Calculated properties

NaAs in P21/c / DFT-r2SCAN / mean Bader atomic volume of sodium 10.2 Å3 / mean Bader atomic volume of arsenic 36.6 Å3
monoclinic Pd5Ti2 in C2/c, #15 / DFT-r2SCAN / mean Bader atomic volume of titanium 9.6 Å3 / mean Bader atomic volume of palladium 17.3 Å3
orthorhombic CuGdSSe2Sn in Cmcm, #63 / DFT-r2SCAN / mean Bader atomic volume of gadolinium 16.7 Å3 / mean Bader atomic volume of copper 13.8 Å3 / mean Bader atomic volume of tin 23.2 Å3 / mean Bader atomic volume of selenium 29.6 Å3 / mean Bader atomic volume of sulfur 25.1 Å3
pyrite-type O2Ru / DFT-r2SCAN / mean Bader atomic volume of ruthenium 10.4 Å3 / mean Bader atomic volume of oxygen 9.1 Å3
cubic perovskite O3SrTc / DFT-r2SCAN / mean Bader atomic volume of strontium 15.9 Å3 / mean Bader atomic volume of technetium 10.0 Å3 / mean Bader atomic volume of oxygen 12.1 Å3
monoclinic CaCr2La2O12Ti2 in C2, #5 / r2SCAN+U / mean Bader atomic volume of calcium 11.1 Å3 / mean Bader atomic volume of lanthanum 16.9 Å3 / mean Bader atomic volume of chromium 6.6 Å3 / mean Bader atomic volume of titanium 6.7 Å3 / mean Bader atomic volume of oxygen 12.4 Å3
monoclinic N3Sr2W in C2/c, #15 / DFT-r2SCAN / mean Bader atomic volume of strontium 17.5 Å3 / mean Bader atomic volume of tungsten 13.7 Å3 / mean Bader atomic volume of nitrogen 16.9 Å3
tetragonal Al7V8 in P4_2/mnm, #136 / DFT-r2SCAN / mean Bader atomic volume of vanadium 13.6 Å3 / mean Bader atomic volume of aluminum 15.3 Å3
orthorhombic InIr2Y2 in Immm, #71 / DFT-r2SCAN / mean Bader atomic volume of yttrium 15.3 Å3 / mean Bader atomic volume of iridium 27.6 Å3 / mean Bader atomic volume of indium 21.6 Å3
monoclinic AuSb5 in C2/m, #12 / r2SCAN+rVV10 / mean Bader atomic volume of gold 25.0 Å3 / mean Bader atomic volume of antimony 27.1 Å3
monoclinic CdHg2K2Te4 in C2/m, #12 / r2SCAN+rVV10 / mean Bader atomic volume of potassium 22.9 Å3 / mean Bader atomic volume of mercury 26.7 Å3 / mean Bader atomic volume of cadmium 21.1 Å3 / mean Bader atomic volume of tellurium 44.5 Å3
C15 ScAl2 in Fd-3m / DFT-r2SCAN / mean Bader atomic volume of scandium 12.9 Å3 / mean Bader atomic volume of aluminum 20.5 Å3
orthorhombic Ag6Au5Bi in Cmmm, #65 / DFT-r2SCAN / mean Bader atomic volume of silver 16.6 Å3 / mean Bader atomic volume of gold 19.8 Å3 / mean Bader atomic volume of bismuth 22.1 Å3
tetragonal FeGa5Ti in P4/mmm, #123 / DFT-r2SCAN / mean Bader atomic volume of titanium 11.1 Å3 / mean Bader atomic volume of iron 12.9 Å3 / mean Bader atomic volume of gallium 16.5 Å3
rhombohedral Ho3O6Sc in R-3, #148 / DFT-r2SCAN / mean Bader atomic volume of holmium 13.5 Å3 / mean Bader atomic volume of scandium 8.3 Å3 / mean Bader atomic volume of oxygen 14.9 Å3
trigonal MoSe4Te2W2 in P3m1, #156 / r2SCAN+rVV10 / mean Bader atomic volume of tungsten 14.6 Å3 / mean Bader atomic volume of molybdenum 15.3 Å3 / mean Bader atomic volume of tellurium 29.9 Å3 / mean Bader atomic volume of selenium 25.4 Å3